Calculated properties

Crystal  Space group  Case  Theory  Remark  net spin magnetic moment per cell [μ_B]  Largest local magnetic moment (spin contribution) [μ_B]
perovskite strontium chromite  -  neutral missing Sr atom (V_{Sr}), 40-atom cell  PBE  -  0.240  1.194
silica  C2  Al replacing Si (Al_{Si}) (site 3 of 4), 25% Al  LDA  -  1  0.318
iron trigallide  P4_2/mnm  Mn replacing Fe (Mn_{Fe}), 12.5% Mn  PBEsol  -  1  0.789
HfZrSi2O8  I-4  In substituting for Si (site 1 of 2), 1 in 4  LAK  -  1  0.105
ordered Mg0.25Zn0.75O  P-4m2  N replacing O (N_{O}) (next to 4 Zn), 1 in 16  revPBE+D3(BJ)  doubtful  0.333  0.158
KLi2PS4  I-42m  neutral S antisite on the P site (S_{P}), 32-atom cell  optB86b-vdW  -  0.925  0.104
Ga5AlP2As4  Pm  Ge replacing As (Ge_{As}) (site 2 of 4), 12.5% Ge  PBE+D3  doubtful  0.238  0.022
HfTiZr2O8  I-42m  neutral missing Zr atom (V_{Zr}), 24-atom cell  mBJ  -  4  0.756
SnBiSbTe4  -  I replacing Te (I_{Te}) (next to 3 Bi and 3 Sn) in a sheet, 1 in 16  PBE  doubtful  0.336  0.013
AlBN2  Cm  neutral Al vacancy (5-fold site), under -0.5% of biaxial strain in the (001) plane (on the ordered crystal's own axes), 32-atom cell  rSCAN  -  1  0.467
LiGaSSe  Pmn2_1  As replacing Se (As_{Se}), 25% As  PBEsol  doubtful: the moment doesn't fit the electron count, so bands are partly filled on this k-mesh  0.500  0.131
ordered GaTe0.75S0.25  P3m1  As replacing Te (As_{Te}) (site 3 of 3), 16.7% As  optB86b-vdW  doubtful  0.000  0.000